When the (1 1 -1) facet of Cs3P2 (C2/c, monoclinic) is calculated with r²SCAN+rVV10, the E_ads of intact H2O with the calculation's own functional is -0.95 eV. We ran DFT (r2SCAN) on the (11-23) facet of O16Sr2Zr7 (R-3, rhombohedral) and found that its E_ads of intact H2O with the calculation's own functional is -0.87 eV.